DFT results

Crystal & Space group & Functional & Cell volume per atom [Å³/atom] \\
\hline
W$_{2}$V$_{2}$O$_{11}$ & Pnma, orthorhombic & r²SCAN & 14.3 \\
RaCa7W8O32 & C2 & r²SCANh & 13.5 \\